DFT results

According to r2SCAN, a Zn atom (bonded to 4 O; 2.44 Å from the defect) at interstitial H (charge -1; as a hydroxyl; nearest metals Zn at 2.4 Å, Ga at 2.6 Å, In at 2.6 Å, In at 2.7 Å and Ga at 2.9 Å) in InGaZnO4 in a low-density amorphous state at 5.24 g/cm³ (remark: not checked against measurements; a learned potential made the glass; metals trap two of the electrons, and in HSE06 such forms are almost never as stable as charge +1; without the cell's charged background, about 0.2 eV higher per unit of positive charge; with the core hole its sign may differ) has an initial-state Zn 1s binding energy relative to the average for zinc in the defect-free film of 0.20 eV and a Zn 1s binding energy shift without final-state effects, relative to the same atom in the absence of the defect of 0.47 eV.